Simulation summary

## InAl4P4Sb (R3m), [11-20] axis strained by +3%, remaining dimensions unchanged
DFT (PBEsol) results
strain energy per atom: 8.068 meV per atom
σ (uniaxial, tension positive): 3.665 GPa

## MgY2ScN (P4/mmm)
PET-OMAD-S (machine-learned potential) results
volume per atom: 20.7 Å³/atom